{"formula": "Ce₃Os", "sg": "Pnma, no. 62", "xc": "DFT (r2SCAN)", "Ce 5d partial density of states at the Fermi level per eV per Ce atom": 0.69, "Ce 4f partial density of states at the Fermi level per eV per Ce atom": 1.39, "Os 5d partial density of states at the Fermi level per eV per Os atom": 0.25}
{"formula": "Y6ZrS8", "sg": "Fm-3m", "xc": "DFT (r2SCAN)", "Y 4d partial density of states at the Fermi level per eV per Y atom": 0.57, "Zr 4d partial density of states at the Fermi level per eV per Zr atom": 2.00, "S 3p partial density of states at the Fermi level per eV per S atom": 0.079}
{"formula": "Hf₂TiZn₃", "sg": "P4/mmm, no. 123", "xc": "DFT (r2SCAN)", "Hf 5d partial density of states at the Fermi level per eV per Hf atom": 0.36, "Ti 3d partial density of states at the Fermi level per eV per Ti atom": 0.53, "Zn 3d partial density of states at the Fermi level per eV per Zn atom": 0.007}
{"formula": "Fe₅Rh₄Pd", "sg": "P4/mmm, no. 123", "xc": "DFT (r2SCAN)", "Fe 3d partial density of states at the Fermi level per eV per Fe atom": 1.35, "Rh 4d partial density of states at the Fermi level per eV per Rh atom": 0.27, "Pd 4d partial density of states at the Fermi level per eV per Pd atom": 0.35}
{"formula": "MgRu₅Si₄", "sg": "P4/mmm, no. 123", "xc": "DFT (r2SCAN)", "Ru 4d partial density of states at the Fermi level per eV per Ru atom": 0.50, "Si 3p partial density of states at the Fermi level per eV per Si atom": 0.099}
{"formula": "LaMg4Pt", "sg": "Pmma", "xc": "DFT (r2SCAN)", "La 5d partial density of states at the Fermi level per eV per La atom": 1.74, "La 4f partial density of states at the Fermi level per eV per La atom": 0.15, "Pt 5d partial density of states at the Fermi level per eV per Pt atom": 0.18}
{"formula": "BaRhPdSn₂", "sg": "P4/nmm, no. 129", "xc": "DFT (r2SCAN)", "Ba 5d partial density of states at the Fermi level per eV per Ba atom": 0.43, "Rh 4d partial density of states at the Fermi level per eV per Rh atom": 0.41, "Pd 4d partial density of states at the Fermi level per eV per Pd atom": 0.22, "Sn 5s partial density of states at the Fermi level per eV per Sn atom": 0.046, "Sn 5p partial density of states at the Fermi level per eV per Sn atom": 0.46}
{"formula": "Ni₈FeS₈", "sg": "Fm-3m, no. 225", "xc": "DFT (r2SCAN)", "Ni 3d partial density of states at the Fermi level per eV per Ni atom": 0.81, "Fe 3d partial density of states at the Fermi level per eV per Fe atom": 0.68, "S 3p partial density of states at the Fermi level per eV per S atom": 0.45}
{"formula": "Zn2Ga3Al6", "sg": "R-3m", "xc": "DFT (r2SCAN)", "Zn 3d partial density of states at the Fermi level per eV per Zn atom": 0.014, "Ga 4s partial density of states at the Fermi level per eV per Ga atom": 0.12, "Ga 4p partial density of states at the Fermi level per eV per Ga atom": 0.22, "Al 3p partial density of states at the Fermi level per eV per Al atom": 0.24}
{"formula": "Ba₆Si₂Sb", "sg": "Immm, no. 71", "xc": "DFT (r2SCAN)", "Ba 5d partial density of states at the Fermi level per eV per Ba atom": 0.35, "Si 3p partial density of states at the Fermi level per eV per Si atom": 0.078, "Sb 5s partial density of states at the Fermi level per eV per Sb atom": 0.005, "Sb 5p partial density of states at the Fermi level per eV per Sb atom": 0.028}
{"formula": "Zr₂PdPtCu₂In₂", "sg": "P-4m2, no. 115", "xc": "DFT (r2SCAN)", "Zr 4d partial density of states at the Fermi level per eV per Zr atom": 0.78, "Pd 4d partial density of states at the Fermi level per eV per Pd atom": 0.13, "Pt 5d partial density of states at the Fermi level per eV per Pt atom": 0.22, "Cu 3d partial density of states at the Fermi level per eV per Cu atom": 0.14, "In 5s partial density of states at the Fermi level per eV per In atom": 0.013, "In 5p partial density of states at the Fermi level per eV per In atom": 0.26}
{"formula": "LaYMo₂C₃", "sg": "Cm, no. 8", "xc": "DFT (r2SCAN)", "La 5d partial density of states at the Fermi level per eV per La atom": 0.57, "La 4f partial density of states at the Fermi level per eV per La atom": 0.094, "Y 4d partial density of states at the Fermi level per eV per Y atom": 0.51, "Mo 4d partial density of states at the Fermi level per eV per Mo atom": 0.82, "C 2p partial density of states at the Fermi level per eV per C atom": 0.15}
{"formula": "CrAl₁₀", "sg": "Fd-3m, no. 227", "xc": "DFT (r2SCAN)", "Cr 3d partial density of states at the Fermi level per eV per Cr atom": 0.99, "Al 3p partial density of states at the Fermi level per eV per Al atom": 0.21}
{"formula": "Ag₇Au₃Al", "sg": "P3m1, no. 156", "xc": "DFT (r2SCAN)", "Ag 4d partial density of states at the Fermi level per eV per Ag atom": 0.050, "Au 5d partial density of states at the Fermi level per eV per Au atom": 0.089, "Al 3p partial density of states at the Fermi level per eV per Al atom": 0.66}
{"formula": "CoPt₉Al₂", "sg": "P4/mmm, no. 123", "xc": "DFT (r2SCAN)", "Co 3d partial density of states at the Fermi level per eV per Co atom": 0.42, "Pt 5d partial density of states at the Fermi level per eV per Pt atom": 0.76, "Al 3p partial density of states at the Fermi level per eV per Al atom": 0.086}
{"formula": "Ag2Mg2F7", "sg": "Fd-3m", "xc": "DFT (r2SCAN)", "Ag 4d partial density of states at the Fermi level per eV per Ag atom": 0.85, "F 2p partial density of states at the Fermi level per eV per F atom": 0.099}
{"formula": "Chevrel-type NpMo₆Se₈", "xc": "DFT (r2SCAN)", "Np 6d partial density of states at the Fermi level per eV per Np atom": 0.19, "Np 5f partial density of states at the Fermi level per eV per Np atom": 0.26, "Mo 4d partial density of states at the Fermi level per eV per Mo atom": 0.87, "Se 4p partial density of states at the Fermi level per eV per Se atom": 0.29}
{"formula": "ordered CuSiAs₀.₅P₁.₅", "sg": "C2, no. 5", "xc": "DFT (r2SCAN)", "Cu 3d partial density of states at the Fermi level per eV per Cu atom": 0.42, "Si 3p partial density of states at the Fermi level per eV per Si atom": 0.12, "As 4s partial density of states at the Fermi level per eV per As atom": 0.040, "As 4p partial density of states at the Fermi level per eV per As atom": 0.81, "P 3p partial density of states at the Fermi level per eV per P atom": 0.62}
{"formula": "Sr2BiPdO6", "sg": "P21/c", "xc": "DFT (r2SCAN)", "Sr 4d partial density of states at the Fermi level per eV per Sr atom": 0.014, "Bi 6s partial density of states at the Fermi level per eV per Bi atom": 0.19, "Bi 6p partial density of states at the Fermi level per eV per Bi atom": 0.025, "Pd 4d partial density of states at the Fermi level per eV per Pd atom": 0.47, "O 2p partial density of states at the Fermi level per eV per O atom": 0.16}
{"formula": "Y₃Ni₂RhIn₃", "sg": "P-62m, no. 189", "xc": "DFT (r2SCAN)", "Y 4d partial density of states at the Fermi level per eV per Y atom": 1.13, "Ni 3d partial density of states at the Fermi level per eV per Ni atom": 0.51, "Rh 4d partial density of states at the Fermi level per eV per Rh atom": 0.62, "In 5s partial density of states at the Fermi level per eV per In atom": 0.028, "In 5p partial density of states at the Fermi level per eV per In atom": 0.83}
{"formula": "WRhIr", "sg": "P2₁/m, no. 11", "xc": "DFT (r2SCAN)", "W 5d partial density of states at the Fermi level per eV per W atom": 0.53, "Rh 4d partial density of states at the Fermi level per eV per Rh atom": 0.58, "Ir 5d partial density of states at the Fermi level per eV per Ir atom": 0.50}
{"formula": "Sr3FeRhO7", "sg": "I4mm", "xc": "r2SCAN+U", "Sr 4d partial density of states at the Fermi level per eV per Sr atom": 0.023, "Fe 3d partial density of states at the Fermi level per eV per Fe atom": 0.13, "Rh 4d partial density of states at the Fermi level per eV per Rh atom": 0.97, "O 2p partial density of states at the Fermi level per eV per O atom": 0.18}
{"formula": "Heusler ScPd₂Sn", "sg": "Fm-3m, no. 225", "xc": "DFT (r2SCAN)", "Sc 3d partial density of states at the Fermi level per eV per Sc atom": 0.56, "Pd 4d partial density of states at the Fermi level per eV per Pd atom": 0.24, "Sn 5s partial density of states at the Fermi level per eV per Sn atom": 0.035, "Sn 5p partial density of states at the Fermi level per eV per Sn atom": 0.48}
{"formula": "Ca₂Ag₃Ge", "sg": "Fmmm, no. 69", "xc": "DFT (r2SCAN)", "Ca 3d partial density of states at the Fermi level per eV per Ca atom": 0.30, "Ag 4d partial density of states at the Fermi level per eV per Ag atom": 0.046, "Ge 4s partial density of states at the Fermi level per eV per Ge atom": 0.039, "Ge 4p partial density of states at the Fermi level per eV per Ge atom": 0.81}